Calculated properties

Formula, Symmetry, System, Functional, Remark, Result
ScCuC, F-43m, -, r2SCAN, -, volume 12.3 Å³ per atom
CrVICl₃, "C2/c, #15", -, r²SCAN+U+rVV10, -, magnetic moment 0.00 μB per atom
Ho2NiPt6, R-3m, -, r2SCAN, the crystal is unstable, energy given off on taking up O2 10.87 eV per molecule
ZnAu₂SnTe₄, "I4̄, #82", without spin polarization, r²SCAN+rVV10, -, density 7.30 g/cm³; cohesive energy 3.01 eV/atom; states at Fermi level 0.021 per eV per atom